DFT results

SnTaSeTe3 (#156) | r²SCAN (remark: doubtful: it includes the strain energy of another functional's geometry) | enthalpy of formation -0.17 eV atom⁻¹
BaSrAsCl (#123) | r²SCAN | enthalpy of formation -1.94 eV atom⁻¹
Cu6Ti2CrF18 (#164) | PBE+U | enthalpy of formation -2.46 eV atom⁻¹
W2Ag (#65) | vdW-DF (remark: doubtful: it includes the strain energy of another functional's geometry) | enthalpy of formation 0.63 eV atom⁻¹